| Formula | Space group | System | Theory | Remark | Result |
|---|---|---|---|---|---|
| trigonal In2Ga4PSb5 | #156 | neutral vacancy on the antimony sublattice (V_Sb) (site 5 of 5), 48-atom cell | HSE06 | - | computed gap between filled and empty levels 0.000 eV |
| Cu3Ga8Ge4 | C2 | - | r2SCAN+rVV10 | - | energy of formation 0.06 eV per atom |
| ZnAs2 | P43212 | (001) surface, 19.3 Å film | HSE06 | - | electron affinity 3.30 eV |
| cubic Au3NbTe4 | #215 | magnesium at the gold position (Mg_Au), 1 in 12 | HSE06 | doubtful: it includes the strain energy of another functional's geometry | substitution energy -0.04 eV |
| tetragonal TiNbMoGa | #99 | germanium at the gallium position (Ge_Ga), 1 in 8 | PBEsol | - | substitution energy -0.18 eV |
| rhombohedral Ni3Sn2 (10-11) surface | #166 | 8.8 Å film | r2SCAN+rVV10 | - | work function 4.54 eV |
| hexagonal La3CrAlS7 | #173 | chlorine at the sulfur position (Cl_S) (site 1 of 3), 1 in 14 | HISS | - | computed widest gap near the Fermi level 0.659 eV; net spin moment of the cell 9 μB; largest spin moment on one atom 4.004 μB |
| 6H-zinc(II) sulfide | #186 | antimony at the sulfur position (Sb_S) (site 1 of 3), 1 in 24 | r²SCAN | - | lattice constant a 3.821 Å; lattice constant c 18.88 Å; mean distance from the doped site to its 4 nearest neighbours 2.542 Å; change in volume per atom 1.644 % |